optB88-vdW//r²SCAN+rVV10 run on (2×1)-reconstructed Si₀.₅Ge₀.₅(100) with each dimer atom capped by one Cl, reaction Cl* + Si2H6 → SiH3* + SiH3Cl, A = 1.22 nm² per cell (remark: not checked against measurements; one random arrangement of the alloy) finished: reaction energy (from the separated reactants to the adsorbed products) = -0.71 eV, reaction energy (from the separated reactants to the separated products) = -0.67 eV, desorption energy of the gaseous product = 0.04 eV
r²SCAN+rVV10//rev-vdW-DF2 run on surface reaction BH₂Cl_ads → BH₂_ads + Cl_ads on single-crystal Mo(111) (remark: not checked against measurements) finished: reaction energy (each species adsorbed separately) = -1.32 eV
r²SCAN+rVV10 run on low-density amorphous SiO₂ network, reaction Si-O + HF → Si-F + H-O of one molecule with one Si-O bond, mean value for 3 representative bonds (remark: this method missed its lab check on reaction energies; the glass is a bond-switching model; at some sites the attacked bond doesn't fully break) finished: reaction energy (from the free gas and the empty glass, negative if favourable) = 0.31 eV
rev-vdW-DF2//r²SCAN+rVV10 run on clean Si(001)-2×1, reaction GeH4(g) → GeH3* + H* (dissociative adsorption) at facing atoms of two dimer rows (bare Si and bare Si), 2.36 nm² cell (remark: not checked against measurements; a state with two lone dangling bonds may have a lower, spin-polarized form) finished: reaction energy (from the separated reactants to the product) = -1.75 eV
optB88-vdW//rev-vdW-DF2 run on surface reaction CCHCO_ads → CCHC_ads + O_ads on single-crystal Ir(211) (remark: not checked against measurements) finished: reaction energy (each species adsorbed separately) = -0.06 eV
r²SCAN+rVV10//rev-vdW-DF2 run on W(110) surface reaction C₆H₆* + O* → c-CCHCHCHCHCH* + OH* (remark: not checked against measurements) finished: reaction energy (each species adsorbed separately) = 1.31 eV
RPBE//rev-vdW-DF2 run on the reaction AlH2Cl* → AlHCl* + H* on Al-terminated Al3Ti(110) (remark: this method puts whole depositions too far uphill) finished: reaction energy (each species adsorbed separately) = 0.10 eV
RPBE//rev-vdW-DF2 run on SiHF* → SiH* + F* on the Mo/Si-terminated (110) surface of tetragonal MoSi₂ (remark: not checked against measurements) finished: reaction energy (each species adsorbed separately) = 0.30 eV
RPBE//r²SCAN+rVV10 run on fluorinated (0001)-oriented alpha-phase Al₂O₃, fluorine areal density 15.3×10¹⁴ cm⁻², ligand transfer F* + GeCl4 → Cl* + GeFCl3, which hands Cl to a top Al atom (originally bonded to 3 O and 3 F), surface area of 1.37 nm² per cell (remark: not checked against measurements; a surface atom is also pulled from its site) finished: reaction energy (from the separated reactants to the adsorbed products, before desorption) = 2.22 eV
r²SCAN+rVV10//rev-vdW-DF2 run on elementary step TaI₂* + * → TaI* + I* on TaSi₂(101̄2) with Si termination (remark: this method puts whole depositions too far uphill; the surface itself rearranges) finished: reaction energy (each species adsorbed separately) = -0.15 eV
rev-vdW-DF2//r²SCAN+rVV10 run on pristine Ru(0001), reaction HfCl4 → HfCl3* + Cl* at a full inhibitor layer of isopropanol (bound by iPrOH → C3H7O* + ½ H2; 3.8 per nm²), A = 1.57 nm² per cell (remark: not checked against measurements; the inhibitors move aside, over an unknown barrier) finished: reaction energy (from the separated reactants to the adsorbed products) = -1.45 eV
optB88-vdW//rev-vdW-DF2 run on SiBrCl₃* dissociation into SiCl₃* and Br* on the Si-terminated C49-TiSi₂(021) surface (a < c < b) (remark: not checked against measurements) finished: reaction energy (each species adsorbed separately) = -1.27 eV